PBEsol run on orthorhombic LaAu2 [Cmmm] finished: density = 12.70 g/cm³, mean distance to the nearest neighbour = 2.907 Å, lattice constant a = 4.734 Å, lattice constant b = 8.177 Å, lattice constant c = 3.599 Å, mean distance from the La site to its 14 nearest neighbours = 3.316 Å
r²SCAN run on tetragonal Ti4IrAl5 [P4/mmm] finished: density = 5.493 g/cm³, mean distance to the nearest neighbour = 2.760 Å, lattice constant a = 2.856 Å, lattice constant c = 19.23 Å, mean distance from the Ir site to its 12 nearest neighbours = 2.662 Å
r²SCAN run on orthorhombic PtPdHgIn [Pmmm] finished: density = 14.53 g/cm³, mean distance to the nearest neighbour = 2.861 Å, shortest distance from Pt to its first shell of neighbours = 2.861 Å
r2SCAN+rVV10 run on rhombohedral VPt2S6 [R-3], AFM, alternating (0001) planes finished: density = 6.344 g/cm³, mean distance to the nearest neighbour = 2.390 Å
r²SCAN run on tetragonal Co3Zn2 [P4/mmm] finished: density = 8.633 g/cm³, mean distance to the nearest neighbour = 2.526 Å, lattice constant a = 2.597 Å, lattice constant c = 17.54 Å, mean distance from the Zn site to its 8 nearest neighbours = 2.562 Å
r²SCAN run on tetragonal Ta3Cu4 [I4/mmm] finished: density = 13.13 g/cm³, mean distance to the nearest neighbour = 2.599 Å, lattice constant a = 2.789 Å, lattice constant c = 25.91 Å, mean distance from the Ta site to its first shell of neighbours = 2.915 Å
r2SCAN+D3(BJ) run on monoclinic C10H4As2S2 [P21/c] finished: density = 2.520 g/cm³, mean distance to the nearest neighbour = 1.354 Å, lattice constant a = 3.156 Å, lattice constant b = 9.225 Å, lattice constant c = 15.38 Å, β of the conventional cell = 95.67 °
r²SCAN run on orthorhombic ZrTiNi2Ge2 [Pmn21] finished: density = 7.579 g/cm³, mean distance to the nearest neighbour = 2.479 Å, lattice constant a = 3.806 Å, lattice constant b = 6.405 Å, lattice constant c = 7.221 Å, mean distance from the Ti site to its 16 nearest neighbours = 2.992 Å
r²SCAN run on tetragonal CuHfN2 [I41/amd] finished: density = 9.893 g/cm³, mean distance to the nearest neighbour = 2.125 Å, lattice constant a = 4.207 Å, lattice constant c = 10.24 Å, mean distance from the Cu site to its 6 nearest neighbours = 2.371 Å
r²SCAN run on rhombohedral Ga4B3N6Sb [R3m] finished: density = 5.710 g/cm³, mean distance to the nearest neighbour = 1.753 Å, lattice constant a = 3.104 Å, lattice constant c = 54.08 Å, mean distance from the Sb site to its 3 nearest neighbours = 2.158 Å
r²SCAN run on Si3NbC2N2 [R3m] finished: density = 5.246 g/cm³, mean distance to the nearest neighbour = 1.947 Å, lattice constant a = 2.866 Å, lattice constant c = 30.60 Å, mean distance from the Si site to its 6 nearest neighbours = 2.021 Å
PBEsol run on cubic HfRuNi4 [F-43m] finished: density = 11.61 g/cm³, mean distance to the nearest neighbour = 2.476 Å, lattice constant a = 6.651 Å, mean distance from the Ru site to its 16 nearest neighbours = 2.787 Å